Calculated properties

## a-SiO₂ (4.1 OH/nm²), reaction O-H* + SiH2I2 → O-SiHI2* + H2 at a full inhibitor layer of (dimethylamino)trimethylsilane (bound by SiMe3(NMe2) + H* → SiC3H9* + C2H7N; 2.8 per nm²), 1.45 nm² cell, gas at 10 Pa
transition-state theory on r2SCAN+rVV10 results
remark: not checked against measurements; one patch of a glass that a learned potential made; the slab has a lower form; with estimated vibrations
log10 of the forward prefactor in s⁻¹ at 400 °C, with the adsorbed state as the initial state: 12.0
log10(k/s⁻¹) from the adsorbed state at 400 °C: -3.9

## (2×1) oxygen-covered W(110) surface (½ ML in threefold sites), reaction MoCl5 → MoCl4* + Cl* at a full inhibitor layer of butanethiol (bound by BuSH → C4H9S* + ½ H2; 5.3 per nm²), 1.70 nm² cell, gas at 10 Pa
transition-state theory on r2SCAN+rVV10 results
remark: not checked against measurements; a higher saddle may lie on the way; an inhibitor lifts off the surface, over an unknown barrier; an unconfirmed saddle; each molecule is taken to wait as the bound ion; includes a rearrangement of the surface; the adsorbed precursor is ionized, so this holds only at about one per cell; the inhibitors move aside, over an unknown barrier; with estimated vibrations
log10 of the forward prefactor in s⁻¹ at 400 °C, with the adsorbed state as the initial state: 12.4
log10(k/s⁻¹) from the adsorbed state at 400 °C: -3.7

## a-InGaZnO₄ (6.9 OH/nm²), reaction HfCl4 → HfCl3* + Cl* at a full inhibitor layer of (dimethylamino)trimethylsilane (bound by SiMe3(NMe2) + H* → SiC3H9* + C2H7N; 3.4 per nm²), less one molecule per cell,, 1.16 nm² cell, gas at 10 Pa
transition-state theory on r2SCAN+rVV10 results
remark: not checked against measurements; from a constrained structure, not a true saddle; one patch of a glass that a learned potential made; the slab has a lower form; the top may be a constrained point on the way into the layer; with estimated vibrations
log10 of the forward prefactor in s⁻¹ at 250 °C, with the adsorbed state as the initial state: 10.9

## β-Si3N4(0001) with 6.0 OH and 6.0 NH per nm², carrying the product of O-H* + Ru(EtCp)(NC4H4) → O-Ru(EtCp)* + pyrrole, reaction Ru(EtCp)* + H2 → RuH* + EtCpH, 1.50 nm² cell, gas at 10 Pa
transition-state theory on r2SCAN+rVV10 results
remark: not checked against measurements; a spin crossing wasn't calculated; the saddle may be that of another motion; the slab has a lower form; with estimated vibrations
log10 of the forward prefactor in s⁻¹ at 250 °C, with the adsorbed state as the initial state: 12.9
log10(k/s⁻¹) from the adsorbed state at 250 °C: -27.6

## Cu(111) (clean surface), reaction [C6H6N]* + SiH3(NSi2H6) → NSi2H6* + [C6H6N]SiH3 at a full inhibitor layer of aniline (bound by aniline → C6H6N* + ½ H2; 5.4 per nm²), less one molecule per cell,, 1.48 nm² cell, gas at 10 Pa
transition-state theory on r2SCAN+rVV10 results
remark: not checked against measurements; a higher saddle may lie on the way; from a constrained structure, not a true saddle; the top may be a constrained point on the way into the layer; with estimated vibrations
log10 of the forward prefactor in s⁻¹ at 250 °C, with the adsorbed state as the initial state: 12.1
log10(k/s⁻¹) from the adsorbed state at 250 °C: -3.9

## native oxide of tungsten, modeled as amorphous WO₃ with 4.1 OH per nm², reaction Mo(PhEt)2 → C16H19Mo* + H* (by C-H scission; Mo(PhEt)2 = bis(ethylbenzene)molybdenum), 1.46 nm² cell, gas at 10 Pa
transition-state theory on r2SCAN+rVV10 results
remark: this method missed its lab check on sticking probabilities; a lower path may exist; an electron probably moves on adsorption; an upper limit; one patch of a glass that a learned potential made; the adsorbed molecule is an ion; with estimated vibrations
log10 of the forward prefactor in s⁻¹ at 250 °C, with the adsorbed state as the initial state: 11.1
log10(k/s⁻¹) from the adsorbed state at 250 °C: -24.8

## bare TiN(100), reaction SiH3(NSi2H6) → SiH3* + NSi2H6* at a full inhibitor layer of butanethiol (bound by BuSH → C4H9S* + ½ H2; 5.6 per nm²), 1.78 nm² cell, gas at 10 Pa
transition-state theory on r2SCAN+rVV10 results
remark: not checked against measurements; from a constrained structure, not a true saddle; the inhibitors move aside, over an unknown barrier; the reference layer relaxed to a lower form; with estimated vibrations
log10 of the forward prefactor in s⁻¹ at 250 °C, with the adsorbed state as the initial state: 8.5
log10(k/s⁻¹) from the adsorbed state at 250 °C: -35.7

## Ru(0001) (clean surface), reaction [C3H4F3S]* + Hf(NMe2)4 → NMe2* + [C3H4F3S]Hf(NMe2)3 (Hf(NMe2)4 = tetrakis(dimethylamido)hafnium) at a full inhibitor layer of CF3C2H4SH (bound by CF3C2H4SH → C3H4SF3* + ½ H2; 5.7 per nm²), 1.57 nm² cell, gas at 10 Pa
transition-state theory on r2SCAN+rVV10 results
remark: not checked against measurements; a surface atom is drawn up, over an unknown barrier; an inhibitor lifts off the surface, over an unknown barrier; from a constrained structure, not a true saddle; with estimated vibrations
log10 of the forward prefactor in s⁻¹ at 250 °C, with the adsorbed state as the initial state: 8.6
log10(k/s⁻¹) from the adsorbed state at 250 °C: -67.8

## hydrogen-terminated silicon (110) surface with one H atom on each topmost Si, reaction Si-H* + Hf(NEtMe)4 → Si-NEtMe* + HfH(NEtMe)3 (Hf(NEtMe)4 = tetrakis(ethylmethylamido)hafnium), 1.25 nm² cell, gas at 10 Pa
transition-state theory on r2SCAN+rVV10 results
remark: this method missed its lab check on sticking probabilities; crowded by its periodic images; from a constrained structure, not a true saddle; with estimated vibrations
log10 of the forward prefactor in s⁻¹ at 250 °C, with the adsorbed state as the initial state: 12.3
log10(k/s⁻¹) from the adsorbed state at 250 °C: -1.4

## disordered RuO2 layer on Ru(0001), with 3.8 OH per nm² (a model of ruthenium's native oxide), reaction [C4H9S]* + Ru(tmm)(CO)3 → [C4H9S]Ru(tmm)(CO)2* + CO (Ru(tmm)(CO)3 = tricarbonyl(trimethylenemethane)ruthenium) at a full inhibitor layer of butanethiol (bound by BuSH + OH* → C4H9S* + H2O; 3.8 per nm²), 1.57 nm² cell, gas at 10 Pa
transition-state theory on r2SCAN+rVV10 results
remark: not checked against measurements; one patch of a glass that a learned potential made; with estimated vibrations
log10 of the forward prefactor in s⁻¹ at 250 °C, with the adsorbed state as the initial state: 12.8

## a-HfO₂ (6.7 OH/nm²), reaction O-H* + HfCp(OMe)3 → O-Hf(OMe)3* + CpH (HfCp(OMe)3 = (cyclopentadienyl)trimethoxohafnium) at a full inhibitor layer of aniline (bound by aniline + OH* → C6H6N* + H2O; 4.2 per nm²), 1.19 nm² cell, gas at 10 Pa
transition-state theory on r2SCAN+rVV10 results
remark: not checked against measurements; from a constrained structure, not a true saddle; one patch of a glass that a learned potential made; with estimated vibrations
log10 of the forward prefactor in s⁻¹ at 250 °C, with the adsorbed state as the initial state: 7.3
log10(k/s⁻¹) from the adsorbed state at 250 °C: -27.9

## clean (110)-oriented NiAl surface, reaction [C6H6N]* + Ru(EtCp)2 → EtCp* + [C6H6N]Ru(EtCp) (Ru(EtCp)2 = bis(ethylcyclopentadienyl)ruthenium) at a full inhibitor layer of aniline (bound by aniline → C6H6N* + ½ H2; 4.3 per nm²), 0.92 nm² cell, gas at 10 Pa
transition-state theory on r2SCAN+rVV10 results
remark: not checked against measurements; a structure isn't fully relaxed; a surface atom is drawn up, over an unknown barrier; from a constrained structure, not a true saddle; with estimated vibrations
log10 of the forward prefactor in s⁻¹ at 250 °C, with the adsorbed state as the initial state: 14.0
log10(k/s⁻¹) from the adsorbed state at 250 °C: -39.1

## wurtzite CoO(0001) with 5.7 bridging OH per nm² (a model of cobalt's native oxide), carrying the product of Ru(dmbd)(CO)3 → Ru(dmbd)(CO)2* + CO, reaction Ru(dmbd)(CO)2* + H2 → Ru(dmbd)(CO)(H2)* + CO, 1.40 nm² cell, gas at 10 Pa
transition-state theory on r2SCAN+rVV10 results
remark: not checked against measurements; a higher saddle may lie on the way; a lower path may exist; other bonds change too; the ligand could probably leave far faster unaided; with estimated vibrations
log10 of the forward prefactor in s⁻¹ at 250 °C, with the adsorbed state as the initial state: 13.2
log10(k/s⁻¹) from the adsorbed state at 250 °C: -0.5

## bare TaN(100) (cubic, distorted), reaction HfCpCl3 → Hf(C5H5)Cl2* + Cl* (HfCpCl3 = trichloro(cyclopentadienyl)hafnium), 1.54 nm² cell, gas at 10 Pa
transition-state theory on r2SCAN+rVV10 results
remark: this method missed its lab check on sticking probabilities; a structure isn't fully relaxed; its electronic state is in doubt; the ideal slab's distortion is peculiar to this cell
log10 of the forward prefactor in s⁻¹ at 250 °C, with the adsorbed state as the initial state: 13.3
log10(k/s⁻¹) from the adsorbed state at 250 °C: 2.9

## pristine C54-TiSi₂(001), reaction Hf(MeCp)2Me(OMe) → Hf(MeCp)2(OMe)* + Me* (Hf(MeCp)2Me(OMe) = methoxo(methyl)bis(methylcyclopentadienyl)hafnium), 1.57 nm² cell, gas at 10 Pa
transition-state theory on r2SCAN+rVV10 results
remark: this method missed its lab check on sticking probabilities; a lower, reacted state exists; the saddle may be that of another motion; the slab has a lower form; with estimated vibrations
log10 of the forward prefactor in s⁻¹ at 250 °C, with the adsorbed state as the initial state: 12.7
log10(k/s⁻¹) from the adsorbed state at 250 °C: 9.7

## Co(0001) (clean surface), reaction [C4H10O3P]* + HfCl4 → Cl* + [C4H10O3P]HfCl3* at a full inhibitor layer of butylphosphonic acid (bound by BuPO3H2 → PC4H10O3* + ½ H2; 5.4 per nm²), 1.47 nm² cell, gas at 10 Pa
transition-state theory on r2SCAN+rVV10 results
remark: not checked against measurements; a higher saddle may lie on the way; from a constrained structure, not a true saddle; the top is only an upper limit; the top may be a constrained point on the way into the layer; with estimated vibrations
log10 of the forward prefactor in s⁻¹ at 250 °C, with the adsorbed state as the initial state: 12.1

## dimerized (100) face of Si₀.₅Ge₀.₅ (2×1 reconstruction, every dimer atom singly H-terminated), reaction Ge-H* + MoO2Cl2 → Ge-MoO2Cl* + HCl, 1.22 nm² cell, gas at 10 Pa
transition-state theory on r2SCAN+rVV10 results
remark: this method missed its lab check on sticking probabilities; one random arrangement of the alloy; with estimated vibrations
log10 of the forward prefactor in s⁻¹ at 250 °C, with the adsorbed state as the initial state: 12.8
log10(k/s⁻¹) from the adsorbed state at 250 °C: 2.4

## amorphous TiO2 with 4.1 OH per nm², carrying the product of O-H* + MoOCl4 → O-MoOCl3* + HCl, reaction MoOCl3* + H2 → MoHCl3(OH)*, 1.46 nm² cell, gas at 10 Pa
transition-state theory on r2SCAN+rVV10 results
remark: not checked against measurements; one patch of a glass that a learned potential made; with estimated vibrations
log10 of the forward prefactor in s⁻¹ at 250 °C, with the adsorbed state as the initial state: 11.4
log10(k/s⁻¹) from the adsorbed state at 250 °C: -4.9

## rutile SnO₂(110) terminated by 4.7 terminal and 4.7 bridging OH groups per nm², reaction O-H* + Ru(EtCp)2 → O-Ru(EtCp)* + EtCpH (Ru(EtCp)2 = bis(ethylcyclopentadienyl)ruthenium) at a full inhibitor layer of (dimethylamino)trimethylsilane (bound by SiMe3(NMe2) + H* → SiC3H9* + C2H7N; 2.3 per nm²), less one molecule per cell,, 1.29 nm² cell, gas at 10 Pa
transition-state theory on r2SCAN+rVV10 results
remark: not checked against measurements; from a constrained structure, not a true saddle; sensitive to the slab's thickness; with estimated vibrations
log10 of the forward prefactor in s⁻¹ at 250 °C, with the adsorbed state as the initial state: 14.4
log10 of the reverse rate constant in s⁻¹ at 250 °C: 4.2
lg(rf / s⁻¹) per site, reverse reaction excluded, T = 250 °C: -13.7

## amorphous MoO₃ with 4.1 OH/nm² (model of the native oxide on Mo), reaction Hf(NMe2)4 → Hf(NMe2)3* + NMe2* (Hf(NMe2)4 = tetrakis(dimethylamido)hafnium) at a full inhibitor layer of 3-hexyne (bound by hexyne + H* → C6H11*; 2.7 per nm²), 1.46 nm² cell, gas at 10 Pa
transition-state theory on r2SCAN+rVV10 results
remark: not checked against measurements; from a constrained structure, not a true saddle; one patch of a glass that a learned potential made; the constraint may raise the top; with estimated vibrations
log10 of the forward prefactor in s⁻¹ at 250 °C, with the adsorbed state as the initial state: 9.9

## H-capped germanium (100)-(2×1) surface, one H on each atom of the dimers, reaction Ge-H* + SiCl4 → Ge-SiCl3* + HCl, 1.28 nm² cell, gas at 10 Pa
transition-state theory on r2SCAN+rVV10 results
remark: this method missed its lab check on sticking probabilities; with estimated vibrations
log10 of the forward prefactor in s⁻¹ at 250 °C, with the adsorbed state as the initial state: 12.2
log10(k/s⁻¹) from the adsorbed state at 250 °C: -4.7